Compound; Symmetry; Theory; Calculated largest spacing between adjacent energy levels near the Fermi level [eV]; Calculated ε(lowest unoccupied) − ε(highest occupied) [eV]
GaAl2P2As; P1; DFT-LDA; 1.451; 1.451